Simulation summary

manganese germanium diarsenide (I-42d) by r2SCAN+rVV10 => formation energy per atom -0.17 eV per atom